Calculated properties

| Formula | Case | Theory | Remark | Result |
|---|---|---|---|---|
| clean Ir(111) | ordered monolayer of the carboxylic acid C12H24O3 (R-COOH → RCOO* + ½ H2, R = 11-hydroxyundecyl) | r2SCAN+rVV10 on rev-vdW-DF2 geometries | not checked against measurements; a thicker slab probably binds a little more strongly; a small difference, which magnifies errors | ΔE per added molecule (3.93 → 4.49 molecules/nm², ΔE < 0 favorable) -2.1 eV; ΔE per added molecule (4.49 → 5.24 molecules/nm², ΔE < 0 favorable) -1.3 eV |
| inward diffusion of O at the Si-terminated tetragonal WSi2(112) surface | 1.2 O atoms/nm², from its most stable site up to 2.15 Å deep to that 2.15 to 4.3 Å deep | BEEF-vdW on rescaled rev-vdW-DF2 geometries | not checked against measurements; a host atom moved far off its site; not the effective barrier, as the route passes a lower minimum that would trap the atom | E_TS − E_IS without zero-point energy 1.30 eV |